Computed values

Compound & Space group & Functional & Remark & Maximum zone-center phonon frequency (no LO-TO splitting) [cm⁻¹] \\
\hline
Pt3P2Se2 & I213 & MACE-MPA-0 (machine-learned potential) & without LO-TO splitting & 415 \\